Calculated properties

Al2InRbI8 in P-3 by r²SCAN+rVV10 → electrons per atom (filled shells, I 5p) 5.3, band centre from the valence band top (filled shells, I 5p) -2.04 eV
Zr3MgO in Pm-3m by r²SCAN → nearest neighbours (Zr–O) 2.25 Å, nearest neighbours (Mg–Zr) 3.19 Å
HfTi2AgN in P4/mmm by r²SCAN → electrons per atom (filled shells, Hf 5d) 3.0, band centre from the Fermi level (filled shells, Hf 5d) -2.41 eV, electrons per atom (filled shells, Ti 3d) 2.8, band centre from the Fermi level (filled shells, Ti 3d) -1.76 eV, electrons per atom (filled shells, Ag 4d) 9.6, band centre from the Fermi level (filled shells, Ag 4d) -5.24 eV
MgV8P12O48 in P1 by r²SCAN+U → electron effective mass 24.00 electron masses
SnIn5Sr2 in I4mm by r²SCAN → states at the Fermi level 0.35 per eV per atom
LaYRh2Ge4 in Immm by r²SCAN → permittivity at 633 nm (ε1) 5.2, permittivity at 633 nm (ε2) 14
RuAs4 in P-1 by HSE06 → theoretical band gap 1.17 eV
AlNb14Ta in P4/mmm by r²SCAN → nearest neighbours (Nb–Nb) 2.83 Å, nearest neighbours (Ta–Nb) 2.85 Å, nearest neighbours (Nb–Al) 2.88 Å